Calculated properties

stannite Cu2CdSnSe4 [I-42m, tetragonal], +2% biaxial strain in the (001) plane | PBE (remark: doubtful) | perpendicular strain ε_⊥ along the (001) normal -2.555 %
Sr2Pt2Cd [Immm, orthorhombic] | PBEsol | theoretical E_g 0.00 eV
Ti4Ta3VC8 [C2/m, monoclinic], +2.4% uniaxial strain along [001] | rVV10 | theoretical E_g 0.00 eV
zinc-blende GaN [F-43m], at 3 GPa | PBE | theoretical E_g^dir 1.654 eV; vs measured: GaN (sphalerite, F-43m) at ambient pressure: band gap = 3.27 eV